First-principles data

r2SCAN0 run on MgSiF6 (Fm-3m, No. 225) finished: formation energy = -3.72 eV per atom
r2SCAN+U run on CsMn4O8 (C2/m, No. 12) (remark: the magnetic order is undecided) finished: net magnetization = 0.38 μB/atom
r2SCAN run on Na2Mn2MoN4 (I-42m, No. 121) finished: average volume per atom = 16.0 Å³ per atom
DD-r2SCANH with spin-orbit coupling run on orthorhombic LuGaO3 finished: difference between the lowest direct and fundamental band gaps (E_dir − Eg) in DD-r2SCANH = 0.00 eV